Al5W [R32], +3.6% uniaxial strain along [1-100], other dimensions held by PET-MAD-S 1.6 (machine-learned potential) => lowest optical phonon at the zone centre (negative if imaginary) 136.9 cm⁻¹
AuBrRb2 [R-3m] by GAM => lowest optical phonon at the zone centre (negative if imaginary) 44.95 cm⁻¹, mean electronic relative permittivity 3.004, long-wavelength refractive index (mean over directions) 1.733, birefringence (extraordinary less ordinary index) -0.039
AuMg2Rh [P4/mmm] by PET-OMAD-S (machine-learned potential) => lowest optical phonon at the zone centre (negative if imaginary) 95.56 cm⁻¹
NaAcSbH [P-6m2], -1% uniaxial strain along [0001] by SevenNet-l3i5+D3(BJ) (machine-learned potential) => lowest optical phonon at the zone centre (negative if imaginary) -36.96 cm⁻¹
NSnTi2 [R-3m] by hybrid DFT (HSE06) => lowest optical phonon at the zone centre (negative if imaginary) 101.0 cm⁻¹
YZrIr2Al [I-4m2], -1.2% uniaxial strain along [001] by hybrid DFT (HSE06) => lowest optical phonon at the zone centre (negative if imaginary) 86.31 cm⁻¹
Ag3Al [Imm2] by hybrid DFT (HSE06) => lowest optical phonon at the zone centre (negative if imaginary) 52.51 cm⁻¹
MoSe6TaTi [P3m1] by rVV10 => lowest optical phonon at the zone centre (negative if imaginary) 21.10 cm⁻¹
Cu2Se [P43212] by DFT-PBEsol => lowest optical phonon at the zone centre (negative if imaginary) 49.97 cm⁻¹, mean lattice thermal conductivity at 300 K 1.245 W/(m K), lattice thermal conductivity across the c axis at 300 K 1.348 W/(m K), lattice thermal conductivity along the c axis at 300 K 1.039 W/(m K), mean lattice thermal conductivity at 300 K with a single isotope of each element 1.247 W/(m K) [expt.: Cu2Se (phase not stated): thermal conductivity = 1.57 W/(m K) (298 K, p-type), thermal conductivity = 1.57 W/(m K) (298 K)]
ordered Mg0.6Zn0.4Se0.4Te0.6 [R3m] by DFT (r2SCAN) => lowest optical phonon at the zone centre (negative if imaginary) 28.91 cm⁻¹
ordered In0.25Ga0.75Sb0.25As0.75 [Pm] by DFT-PBEsol => lowest optical phonon at the zone centre (negative if imaginary) 22.43 cm⁻¹
C2Cr2Sr [I4/mmm] by hybrid DFT (HSE06) => lowest optical phonon at the zone centre (negative if imaginary) 72.84 cm⁻¹
AlCrNiTi [F-43m], -2.4% uniaxial strain along [001] by DFT-PBEsol => lowest optical phonon at the zone centre (negative if imaginary) 217.2 cm⁻¹
AlAs4BIn2 [R3m] by DFT-PBEsol => lowest optical phonon at the zone centre (negative if imaginary) 37.08 cm⁻¹
CuNiW2 [P4/mmm] by PET-OMat-S (machine-learned potential) => lowest optical phonon at the zone centre (negative if imaginary) 97.46 cm⁻¹
Pb4SSe2Te [R3m] by SevenNet-l3i5 (machine-learned potential) => lowest optical phonon at the zone centre (negative if imaginary) 27.17 cm⁻¹
NbNiPt2 [I-4m2] by hybrid DFT (HSE06) => lowest optical phonon at the zone centre (negative if imaginary) 131.6 cm⁻¹
ordered AlP0.8Sb0.2 [I-4m2] by DFT-PBEsol => lowest optical phonon at the zone centre (negative if imaginary) 63.27 cm⁻¹
ZrPt2S3Se3 [P3m1] by r2SCAN+D3(BJ) => lowest optical phonon at the zone centre (negative if imaginary) 24.03 cm⁻¹
thortveitite-type scandium disilicate, -3% biaxial strain in the (100) plane by r2SCAN+D3(BJ)-ATM => lowest optical phonon at the zone centre (negative if imaginary) 133.5 cm⁻¹, mean electronic relative permittivity 3.368, long-wavelength refractive index (mean over directions) 1.835 [expt.: unstrained Sc2Si2O7 (thortveitite, C2/m): refractive index = 1.793 (single crystal, at 589 nm, middle principal value)]
BaBi2O4 [C2/m], at 3 GPa by MACE-MPA-0+D3(BJ) (machine-learned potential) => lowest optical phonon at the zone centre (negative if imaginary) 43.35 cm⁻¹
MgGa2Al2 [I4/mmm] by DFT-PBEsol => lowest optical phonon at the zone centre (negative if imaginary) 48.25 cm⁻¹
Au3Cu [I4/mmm], +2.4% biaxial strain in the (100) plane by PET-OMAD-S (machine-learned potential) => lowest optical phonon at the zone centre (negative if imaginary) 75.49 cm⁻¹
Cu2HgIr [P4/mmm] by DFT (r2SCAN) => lowest optical phonon at the zone centre (negative if imaginary) 92.93 cm⁻¹
ordered InTeBr0.5I0.5 [Cm] by r2SCAN+D3(BJ) => lowest optical phonon at the zone centre (negative if imaginary) 21.14 cm⁻¹
gold(I) iodide [Cmme] by optB88-vdW => lowest optical phonon at the zone centre (negative if imaginary) 31.52 cm⁻¹
CaClO [C2/m] by PET-MAD-S 1.6 (machine-learned potential) => lowest optical phonon at the zone centre (negative if imaginary) 81.37 cm⁻¹, mean lattice thermal conductivity at 300 K 3.366 W/(m K), mean lattice thermal conductivity at 300 K with a single isotope of each element 3.393 W/(m K)
ordered In0.5Ga0.5P0.5Sb0.5 [P3m1], -3% biaxial strain in the (0001) plane by DFT-PBEsol => lowest optical phonon at the zone centre (negative if imaginary) 27.49 cm⁻¹
ordered HfGa0.5Al1.5 [R-3m] by DFT (r2SCAN) => lowest optical phonon at the zone centre (negative if imaginary) 112.6 cm⁻¹
ScZr4Cd [Cmmm] by hybrid DFT (HSE06) (remark: doubtful: it relaxed to a cell whose proportions differ from the given one's by over 8%) => lowest optical phonon at the zone centre (negative if imaginary) 82.03 cm⁻¹
silver tetrachloroaurate [C2/c], -2% biaxial strain in the (001) plane by HSE06+D3(BJ) => lowest optical phonon at the zone centre (negative if imaginary) 28.44 cm⁻¹
C2GeNb4Zn [P-6m2] by DFT-PBEsol => lowest optical phonon at the zone centre (negative if imaginary) 82.70 cm⁻¹, resistivity from phonons at 300 K (in the basal plane) 54.13 μΩ cm, resistivity from phonons at 300 K (along c) 106.8 μΩ cm, electron-phonon coupling constant λ 0.553, electrons' mean free path at 300 K 3.694 nm